r2SCAN+rVV10 run on O adatom defect in free-standing monolayer h-BN (remark: such values missed their lab check) finished: (0/1-) charge transition level above the VBM = 2.58 eV, ε(0/-1) − E_vac = -3.47 eV, (1-/2-) charge transition level above the VBM = 5.76 eV, ε(-1/-2) − E_vac = -0.28 eV
hybrid DFT (HSE06) run on In3AlAs4 (space group P-43m), Ru on Al's site, an ordered alloy (remark: spin-orbit coupling matters here, and is left out; less sure for a partly filled d or f shell) finished: (1+/0) charge transition level above the VBM = 0.74 eV, (1+/0) charge transition level below the CBM = 0.30 eV
G0W0 from r2SCAN + r2SCAN relaxation energies run on polar orthorhombic zirconia, substitutional platinum on the zirconium site (remark: spin-orbit coupling matters here, and is left out; less sure for a partly filled d or f shell; a charge may not be stable; the host's gap may be too narrow; a doubtful quasiparticle; not converged with the cell's size; not checked against measurements) finished: (1-/2-) charge transition level above the VBM = 2.89 eV
DFT (r2SCAN) run on diamond (carbon), substitutional iron dopant, μ_tot(q = +1) = 1 μB, μ_tot(q = 0) = 0 μB (remark: one charge would lose its carrier to a band; this method missed its lab check) finished: (1+/0) charge transition level above the VBM = -0.05 eV, (1+/0) charge transition level below the CBM = 4.41 eV